formula	symmetry	case	theory	remark	result
CrMo2N4Ru	P-3m1	(10-10)-oriented surface, 4.9 Å film	r2SCAN	-	DOS within ~0.2 eV of EF 0.671 states/eV per atom
Bi2RuSc6	P-62m	neutral missing scandium atom (VSc) (12-fold site), 27-atom cell	r2SCAN	-	DOS within ~0.4 eV of EF 0.854 states/eV per atom
AuSbSn	Pbca	(001)-oriented surface, 13.1 Å film	r2SCAN	-	calculated E_gap 0.00 eV
wolframite-type InO4V	-	(001)-oriented surface, 4.9 Å film	PBEsol+U	doubtful: it includes the strain energy of another functional's geometry	surface energy σ 0.91 J/m²
ordered Cd0.8Hg0.2S0.8Se0.2	Imm2	(010)-oriented surface, 4.2 Å film	r2SCAN	-	calculated minimum direct energy gap 1.978 eV
Al5Co4Zn	P4/mmm	(110)-oriented surface, 8.0 Å film	r2SCAN	-	calculated E_gap 0.00 eV
Pb4SSe4Sn	R3m	phosphorus on the sulfur site (PS), 1 in 4	HSE06	-	calculated largest Eg near the Fermi energy 0.311 eV; calculated energy of the lowest unoccupied state relative to the highest occupied state 0.000 eV
CaY2Cu	P4/mmm	(110) surface, 9.9 Å film	PBEsol	-	vacuum work function 2.95 eV
AcBrFI	R3m	two-dimensional structure, 3 layers	r2SCAN+D3(BJ)+SOC	doubtful	electron affinity 2.84 eV
Fe5Sb4	I4/m	(110)-oriented surface, 6.5 Å film	PBEsol	-	vacuum work function 4.45 eV
As2Ga4NP	P-4m2	neutral native nitrogen interstitial (N_i), 32-atom cell, from the pure elements	LDA	doubtful: it includes the strain energy of another functional's geometry	defect formation enthalpy ΔHf -0.40 eV
SSe2Zn3	Cm	tellurium on the selenium site (TeSe) (site 1 of 4), 1 in 12	optB88-vdW	-	calculated largest Eg near the Fermi energy 1.236 eV; calculated energy of the lowest unoccupied state relative to the highest occupied state 1.236 eV